Computed values

ordered W0.25Mo0.75O2 (P-6m2) / TASK / computed band-gap energy 0.67 eV
purple plague (AuAl2), at the lattice parameters of AuGa2 / LAK / electronic density of states near the Fermi level (within about 0.2 eV) 0.304 states/eV per atom / average electron speed at the Fermi level 11.25 10⁵ m/s